Within r2SCAN+U, by a search for non-collinear orders, Fe3MoO6 (P-1) is found to have a net magnetic moment (non-collinear calculation) of 2.00 μB per formula unit.
Within r2SCAN+rVV10, by a search for non-collinear orders, BaHg3Sc2Os2O12 (#201) is found to have a net magnetic moment (non-collinear calculation) of 0.00 μB per formula unit.